Computed values

According to AM05, RbNa2CuO2 (I4/mmm) (remark: without LO-TO splitting) has a highest Γ-point phonon frequency of 614 cm⁻¹.

At the DFT-LDA level, ScCu2Al3 (P6/mmm) (remark: without LO-TO splitting) shows a highest Γ-point phonon frequency of 544 cm⁻¹.

At the r2SCAN meta-GGA level, Sn4Si3C (P3m1) (+0.75% biaxial strain in the (0001) plane) (remark: without LO-TO splitting) shows a highest Γ-point phonon frequency of 540 cm⁻¹.

According to PET-OMat-S+D3(BJ) (machine-learned potential), AlGaTe3 (Cmc21) (remark: without LO-TO splitting) has a highest Γ-point phonon frequency of 288 cm⁻¹.